{"compound": "lead europium iodide (Pb₂EuI₆)", "space_group": "R-3m", "system": "recoil-free γ-ray resonance absorption by europium-151", "method": "r2SCAN+rVV10", "isomer shift against EuF3 (Eu) [mm/s]": -13.1, "quadrupole coupling (Eu) [mm/s]": 0.77, "field gradient Vzz (Eu) [×10²¹ V/m²]": 0.61, "field gradient's asymmetry (Eu)": 0.00}
{"compound": "EuCuCmTe₃", "space_group": "Cmcm", "system": "recoil-free γ-ray resonance absorption by europium-151", "method": "r2SCAN+rVV10", "isomer shift against EuF3 (Eu) [mm/s]": -13.0, "quadrupole coupling (Eu) [mm/s]": -7.77, "field gradient Vzz (Eu) [×10²¹ V/m²]": -6.18, "field gradient's asymmetry (Eu)": 0.26}
{"compound": "Rb₂Eu(CO₃)₂", "space_group": "R-3m", "system": "recoil-free γ-ray resonance absorption by europium-151", "method": "DFT (r2SCAN)", "isomer shift against EuF3 (Eu) [mm/s]": -14.0, "quadrupole coupling (Eu) [mm/s]": 0.61, "field gradient Vzz (Eu) [×10²¹ V/m²]": 0.48, "field gradient's asymmetry (Eu)": 0.00}
{"compound": "EuRu4P12", "space_group": "Im-3", "system": "151Eu Mössbauer spectrum", "method": "DFT (r2SCAN)", "isomer shift against EuF3 (Eu) [mm/s]": -8.6, "quadrupole coupling (Eu) [mm/s]": 0.00}
{"compound": "europium manganese aluminum sulfide (Eu₃MnAlS₇)", "space_group": "P6₃", "system": "recoil-free γ-ray resonance absorption by europium-151", "method": "DFT (r2SCAN)", "isomer shift against EuF3 (Eu) [mm/s]": -6.3}
{"compound": "BaEuSn intermetallic", "space_group": "Pnma", "system": "recoil-free γ-ray resonance absorption by europium-151", "method": "DFT (r2SCAN)", "isomer shift against EuF3 (Eu) [mm/s]": -8.6, "quadrupole coupling (Eu) [mm/s]": 3.66, "field gradient Vzz (Eu) [×10²¹ V/m²]": 2.92, "field gradient's asymmetry (Eu)": 0.08}
{"compound": "Na₂Eu(CO₃)F₃", "space_group": "Pbca", "system": "recoil-free γ-ray resonance absorption by europium-151", "method": "DFT (r2SCAN)", "isomer shift against EuF3 (Eu) [mm/s]": 0.7}
{"compound": "K₄EuP₂S₈", "space_group": "Ibam", "system": "recoil-free γ-ray resonance absorption by europium-151", "method": "r2SCAN+rVV10", "isomer shift against EuF3 (Eu) [mm/s]": -13.2, "quadrupole coupling (Eu) [mm/s]": 4.91, "field gradient Vzz (Eu) [×10²¹ V/m²]": 3.90, "field gradient's asymmetry (Eu)": 0.56}
{"compound": "LiEuPSe₄", "space_group": "Ama2", "system": "recoil-free γ-ray resonance absorption by europium-151", "method": "r2SCAN+rVV10", "isomer shift against EuF3 (Eu) [mm/s]": -12.3, "quadrupole coupling (Eu) [mm/s]": -13.66, "field gradient Vzz (Eu) [×10²¹ V/m²]": -10.9, "field gradient's asymmetry (Eu)": 0.14}
{"compound": "sodium europium sulfide (NaEuS₂)", "space_group": "R-3m", "system": "recoil-free γ-ray resonance absorption by europium-151", "method": "DFT (r2SCAN)", "isomer shift against EuF3 (Eu) [mm/s]": -2.0}
{"compound": "lanthanum europium palladium arsenide (LaEuPd₂As₂)", "space_group": "P-3m1", "system": "recoil-free γ-ray resonance absorption by europium-151", "method": "DFT (r2SCAN)", "isomer shift against EuF3 (Eu) [mm/s]": -8.6, "quadrupole coupling (Eu) [mm/s]": -2.97, "field gradient Vzz (Eu) [×10²¹ V/m²]": -2.36, "field gradient's asymmetry (Eu)": 0.12}
{"compound": "europium palladium copper phosphide (EuPdCuP₂)", "space_group": "I-4m2", "system": "recoil-free γ-ray resonance absorption by europium-151", "method": "DFT (r2SCAN)", "isomer shift against EuF3 (Eu) [mm/s]": -9.1, "quadrupole coupling (Eu) [mm/s]": -2.21, "field gradient Vzz (Eu) [×10²¹ V/m²]": -1.76, "field gradient's asymmetry (Eu)": 0.00}